Calculated properties

At the DFT-r2SCAN level, ordered RbI0.25Cl1.75 (No. 38) (remark: doubtful: the cell and its end members may not have kept one structure) shows an energy of mixing from RbCl2 and RbI2 in the I4/mmm structure of 45.58 meV/atom.